formula & space group & experimental value & functional & remark & ΔE$_f$ [eV atom⁻¹] \\
\hline
LaAl$_2$ & P6/mmm & LaAl2 (Fd-3m): formation enthalpy -36.1 kcal/mol (298 K) & r2SCAN & - & -0.50 \\
Rb$_5$Hg$_3$ & P3m1 & - & RPBE & - & -0.02 \\
RuPtNi$_2$Ge$_4$ & Pm & - & LDA & - & -0.40 \\
Ti$_2$N$_2$O & Cmc2$_1$ & - & LDA & doubtful: it includes the strain energy of another functional's geometry & -2.09 \\
Y2In5N7 & R-3m & - & PET-MAD-S 1.6 (machine-learned potential) & - & -0.55 \\
FeSi & Pm$\bar{3}$m & FeSi (P213): formation enthalpy -18.38 kcal/mol (298 K) & PBE & - & -0.45 \\
ordered PbCd$_2$Se$_{1.5}$Te$_{1.5}$ & P3m1 & - & PET-OMAD-S (machine-learned potential) & - & -0.35 \\
Al$_3$P$_2$As & P3m1 & - & revPBE+D3(BJ) & - & -0.47 \\
Nb$_4$CoP & P4/mcc & - & MS2 & doubtful: it includes the strain energy of another functional's geometry & -0.48 \\
In$_2$GaSb$_3$ & P3m1 & - & PET-OMAD-S (machine-learned potential) & - & -0.07 \\
MoNiSiGe & Pmm2 & - & PBE & - & -0.15 \\
Mn$_2$Sb$_2$Sn$_4$O$_{13}$ & Imm2 & - & PBE+U & - & -1.75 \\
La$_2$PtZn & P4/mmm & - & BLYP & - & -0.78 \\
Cs$_2$TiBr$_3$I$_3$ & R3m & - & r2SCAN & - & -1.68 \\
ordered Mo$_{0.5}$W$_{0.5}$TiO$_4$ & Cm & - & r2SCAN & - & -2.67 \\
LaLi6Sc & R-3m & - & PBEsol & - & 0.24 \\
fluorite-type PtGa$_2$ & - & - & PBE & - & -0.57 \\
CuZn$_4$As$_3$ & P$\bar{6}$m2 & - & PBE+D3(BJ) & doubtful: it includes the strain energy of another functional's geometry & 0.13 \\
Pb$_2$Si$_3$C$_5$ & R3m & - & TPSS & doubtful: it includes the strain energy of another functional's geometry & 0.65 \\
ordered Ge$_{0.5}$Si$_2$Sn$_{0.5}$C$_2$ & R3m & - & SevenNet-0 (machine-learned potential) & - & 0.21 \\
ordered Hf$_{0.25}$Zr$_{0.25}$Ti$_{0.5}$Si$_2$ & Cm & - & AM05 & doubtful: it includes the strain energy of another functional's geometry & -0.71 \\
PtNiSi & P3m1 & - & PBE & - & -0.53 \\
WTa3Se2Te6 & P3m1 & - & revPBE & doubtful: it includes the strain energy of another functional's geometry & -0.28 \\
WSSe & P$\bar{6}$m2 & - & optB88-vdW & - & -0.77 \\